PBEsol run on β-Si3N4(0001) with 6.0 NH2/nm² and 6.0 NH/nm², band of the rock of NH2 bonded to Si (3 modes per cell) at the reacting site before the step N-H* + SiPh(OMe)3 → N-SiPh(OMe)2* + MeOH, 1.5 nm² surface cell (remark: not checked against measurements) finished: infrared intensity (per cell, field normal to the surface) = 1.7 km/mol
HSE06 (relaxed in HSE06) + transition-state theory with r²SCAN prefactors run on H_i in a-Ga-Zn-O (Ga:Zn = 5:1), independent structural model 2 with 174 atoms (remark: a learned potential made the glass; the activation energy is too high, to judge by measurements) finished: log10 of the defect's diffusivity in cm²/s (at 100 °C, Fermi level at the conduction band minimum, with trapping at charge -1) = -14.8, log10 of the defect's diffusivity in cm²/s (at 200 °C, Fermi level at the conduction band minimum, with trapping at charge -1) = -12.0, log10 of the defect's diffusivity in cm²/s (at 300 °C, Fermi level at the conduction band minimum, with trapping at charge -1) = -10.3, log10 of the defect's diffusivity in cm²/s (at 400 °C, Fermi level at the conduction band minimum, with trapping at charge -1) = -9.2
HSE06-D3(BJ)//r²SCAN+rVV10 run on otherwise clean AlN(10-10) surface, reaction GaCl2* → GaCl* + Cl* (decomposition of an adsorbed fragment; the group's Cl moves to a surface Al atom that is three or more bonds from its site, and its Ga atom bonds to a surface N atom that is two bonds from its site) at two bonded surface atoms (Al-H and N-GaCl2), cell area 1.23 nm² (remark: its k-points omit Γ, so the gap may be too wide; the initial surface has a lower form; the surface rearranged as it relaxed) finished: calculated gap of the thin slab with its surface states (before the step) = 3.73 eV, highest occupied level of the slab (before the step, relative to vacuum) = -6.31 eV, lowest unoccupied level of the slab (before the step, relative to vacuum) = -2.59 eV
r²SCAN+rVV10//rev-vdW-DF2 run on N(CH3)2/Pt(111) adsorption system (remark: the same calculation in rev-vdW-DF2 missed its lab check) finished: formation energy (against CH4(g), NH3(g) and H2(g)) = 1.51 eV
PBE0-D3(BJ)/SMD//B3LYP-D4 run on the aqueous oxidation of the Si-Ge bond of SiH2(GeH3)-GeH3 (a cluster model of SiGe) by H2O2, 1 further explicit water, etchant at 1 mol/L, one-step oxidation (remark: this method missed its lab check) finished: Gibbs energy of the reactant complex relative to the separated reactants (25 °C) = 25.8 kJ/mol, Gibbs energy of the transition state relative to the separated reactants (Si-O forms, Ge-O forms, Si-Ge breaks and O-O breaks, 25 °C) = 142.2 kJ/mol, Gibbs energy of the product complex relative to the separated reactants (25 °C) = -379.5 kJ/mol
r²SCAN with half a core hole run on amorphous In-Ga-Zn oxide (In:Ga:Zn = 3:2:1), O atom (neighbours Ga at 1.84 Å (which has 4 O), Zn at 1.96 Å (4 O), In at 2.04 Å (4 O); 2.72 Å from the defect) at an O vacancy (charge +2; the missing O was bonded to 2 In and 1 Zn; nearest metals In at 2.3 Å, In at 2.6 Å, Zn at 2.8 Å, Ga at 2.9 Å and Ga at 3.4 Å), 1 eV broadening, energy scale calibrated to ZnO's measured peak (remark: such values missed their lab check; a learned potential made the glass) finished: onset of the O K-edge absorption (where the cross-section reaches 0.25 Mb) = 531.55 eV, centroid of the O K-edge absorption (over 528 to 548 eV) = 538.99 eV, peak energy of the O K-edge absorption (1st of 3 peaks) = 535.1 eV, peak energy of the O K-edge absorption (2nd of 3 peaks) = 538.0 eV, peak energy of the O K-edge absorption (3rd of 3 peaks) = 546.7 eV
harmonic transition-state theory on r²SCAN+rVV10//rev-vdW-DF2 run on elementary step IrCl(CO)3* → IrCl(CO)2* + CO* over Ir(111) in the presence of 3.9 preadsorbed C2H5 species per nm², supercell area of 1.03 nm² (remark: the same calculation in rev-vdW-DF2 missed its lab check on clean surfaces' barriers; the layer rearranges into a higher form than its reference, and a lower one may exist; may be too fast, as any rise to the separated fragments isn't counted) finished: log10 of the reaction probability per collision from the gas (300 °C, if the layer doesn't block it) = 0.0
optB88-vdW//rev-vdW-DF2 run on dissociation of adsorbed SiH2Cl2 into SiHCl2* and H* on the Ru/Si-terminated (110) surface of CsCl-type RuSi at an extra Si precoverage of 14.4 nm⁻², supercell area of 0.97 nm² (remark: the same calculation in rev-vdW-DF2 missed its lab check on clean surfaces' barriers; the surface itself rearranges) finished: reverse activation barrier from the separately adsorbed products = 1.36 eV
PBE0-D3(BJ)/SMD//B3LYP-D4 run on Si–O bond cleavage in water of the SiON model cluster Si(NH2)2(OH)–OSiH3 by HF with added HCl, 3 extra explicit H2O, [preassociated etchant] = 1 M, associative mechanism (remark: this method missed its lab check) finished: Gibbs energy of the reactant complex relative to the separated reactants (25 °C) = -29.2 kJ/mol, Gibbs energy of the first transition state relative to the separated reactants (Si-F forms and H transfer, 25 °C) = -5.2 kJ/mol, Gibbs energy of the first intermediate relative to the separated reactants (adduct, 25 °C) = -61.7 kJ/mol, Gibbs energy of the second intermediate relative to the separated reactants (adduct, 25 °C) = -43.3 kJ/mol, Gibbs energy of the third transition state relative to the separated reactants (3 H transfers, 25 °C) = -43.5 kJ/mol, Gibbs energy of the third intermediate relative to the separated reactants (adduct, 25 °C) = -98.4 kJ/mol
optB88-vdW//rev-vdW-DF2 run on NH2 adsorbed on Rh(211) precovered with 1.7 (EtCp) per nm², 1.78 nm² cell (remark: the same calculation in rev-vdW-DF2 missed its lab check on clean surfaces) finished: formation energy (against NH3(g) and H2(g)) = -0.91 eV
G0W0@ωB97X-D3(BJ)//ωB97X-D3(BJ) run on gaseous RhF3, name: rhodium trifluoride (remark: not checked against measurements) finished: binding energy of occupied level 7 (counted from the highest, with levels of like energy grouped) = 14.1 eV, binding energy of occupied level 8 (counted from the highest, with levels of like energy grouped) = 15.0 eV, binding energy of occupied level 9 (counted from the highest, with levels of like energy grouped) = 15.5 eV, binding energy of occupied level 10 (counted from the highest, with levels of like energy grouped) = 15.7 eV, binding energy of occupied level 11 (counted from the highest, with levels of like energy grouped) = 16.0 eV, binding energy of occupied level 12 (counted from the highest, with levels of like energy grouped) = 16.5 eV
r²SCAN on HSE06 geometries run on monoclinic HfO2 [P21/c], Rh on Hf's site, charge +2, spin 3/2, about C1 symmetry, nucleus: Hf with 7 O at 2.02 to 2.27 Å, 3.88 Å from the atom with the most spin (remark: a lower, rearranged state exists) finished: net spin on the atom (in its Voronoi cell) = -0.009 electrons
rev-vdW-DF2 run on conversion of the adsorbed aluminum complex Al(acac)(CH3)2 to Al(CH3)2* and acac* on RuAl(110) terminated by a plane of aluminum and ruthenium atoms, acac: acetylacetonate finished: Al-O distance in the transition state (breaking bond) = 3.64 Å, magnitude of the transition state's imaginary frequency (rigid slab) = 54 cm-1, net Bader charge on the adsorbate in the transition state = -1.13 e, zero-point correction to the forward barrier = -0.03 eV
r²SCAN on HSE06 geometries run on c-Si, Pt-Se pair (PtSi–SeSi), charge +1, spin 1/2, about C1 symmetry, nucleus: Si with 3 Si at 2.33 to 2.37 Å and 1 Pt at 2.34 Å, 2.34 Å from the atom with the most spin (remark: sensitive to the k-mesh) finished: net spin on the atom (in its Voronoi cell) = 0.185 electrons
HSE06 on r²SCAN geometries run on amorphous indium gallium zinc oxide with an atomic ratio of In:Ga:Zn = 1:3:6, Zn atom (bonded to 5 O; 3.68 Å from the defect) at an O vacancy holding one H (charge +1; as H on metal; the missing O was bonded to 1 Ga and 2 Zn; nearest metals Zn at 1.8 Å, Ga at 1.8 Å, Ga at 2.8 Å, Zn at 2.9 Å and Zn at 3.4 Å) (remark: such values missed their lab check; a learned potential made the glass) finished: quadrupole coupling C_Q of ⁶⁷Zn = 18.1 MHz
harmonic transition-state theory on RPBE//rev-vdW-DF2 run on step HCHO* → CH2* + O* on p-cymene-precovered Ru(0001) (0.6 p-cymene/nm²), 1.59 nm² cell, cymene: p-cymene (remark: any barrier to entering the layer is left out) finished: log10 of the reaction probability per collision from the gas (300 °C, if the layer doesn't block it) = -7.2
r2SCAN run on amorphous In-Ga-Zn oxide (In:Ga:Zn = 2:1:3), O atom (bonded to 1 In and 3 Zn; 2.78 Å from the defect) at interstitial H (charge +1; as a hydroxyl; nearest metals Zn at 2.2 Å, Zn at 2.4 Å, Zn at 2.4 Å, Zn at 2.5 Å and Zn at 3.2 Å) (remark: not checked against measurements; a learned potential made the glass; includes a lasting rearrangement of the glass; without the cell's charged background, about 0.2 eV higher per unit of positive charge; with the core hole its sign may differ) finished: initial-state O 1s binding-energy shift (relative to its element's mean in the defect-free film) = 0.07 eV, initial-state O 1s binding-energy shift (relative to the same atom without the defect) = 0.14 eV
LDA run on perovskite CaTiO3 with 2 K on the Ca site and 1 O vacancy in 8 formula units, min-energy config. found, stress = 0, SG Pm, axes apc ≤ bpc ≤ cpc (remark: not checked against measurements; the perovskite cell's tilts and polarity may come from its cation order; the cell is polar, so this may be a frozen ferroelectric's response; includes local shifts around the defects) finished: ionic polarization from formal charges = 10.4 μC/cm²
HSE06 on r²SCAN geometries run on amorphous Ga-Zn oxide (Ga:Zn = 1:2), O atom (bonded to 2 Ga and 1 Zn; 2.75 Å from the defect) at an O vacancy holding one H (charge +1; as H on metal; the missing O was bonded to 2 Ga and 1 Zn; nearest metals Zn at 1.9 Å, Ga at 2.0 Å, Ga at 2.4 Å, Zn at 3.2 Å and Ga at 3.3 Å) (remark: such values missed their lab check; a learned potential made the glass; the sign means little, as η is near 1) finished: quadrupole coupling C_Q of ¹⁷O = -5.84 MHz
rev-vdW-DF2 run on Co(tmeda)Cl2 adsorbed on Co/Si-terminated CoSi(100) precovered with 2.6 N(CH3)2 per nm², 1.56 nm² cell, tmeda: tetramethylethylenediamine (remark: this method missed its lab check on clean surfaces; an adsorbed state may be short-lived) finished: adsorption energy (negative if bound) = -2.24 eV, change in adsorption energy from the clean surface (positive if weaker) = 1.47 eV
r²SCAN-D4//ωB97X-D3(BJ) (ωB97X-V for some structures) run on the gas-phase oxidative addition NiCl2 + N2H4 → Ni(NH2)2Cl2 (remark: the same calculation in ωB97M-V missed its lab check on transition metals' reaction enthalpies; spin-contaminated; a species has a lower, rearranged form; the path may end in a higher isomer of the product) finished: reaction enthalpy at 298 K = -57.2 kJ/mol
r²SCAN on HSE06 geometries run on HfSiO4 [I41/amd], Ti on Hf's site next to a vacancy of Si, charge -3, spin 1/2, about Cs symmetry, nucleus: Hf with 8 O at 2.05 to 2.27 Å, 2.05 Å from the atom with the most spin (remark: the isotropic part lacks core polarization) finished: isotropic ¹⁷⁷Hf hyperfine coupling a = -9.43 MHz, axial ¹⁷⁷Hf hyperfine coupling b (A∥ = a + 2b) = 2.48 MHz
HSE06 run on C [Fd-3m], B on C's site next to a vacancy of C, net spin 2 μB at charge -1 and 1 μB at charge -2 (remark: the pair isn't bound at some charges; such values missed their lab check) finished: emission width at 0 K (electron capture at charge -1) = 0.22 eV, emission width at 0 K (hole capture at charge -2) = 0.27 eV
PBEsol on HSE06 geometries run on monoclinic ZrO2 [#14], Mg-Si pair (MgZr–SiZr), charge -1, spin 1/2, about C1 symmetry, nucleus: Si with 4 O at 1.60 to 1.68 Å, part of the defect, 3.28 Å from the atom with the most spin (remark: this charge is never the stable one) finished: net spin on the atom (in its Voronoi cell) = 0.000 electrons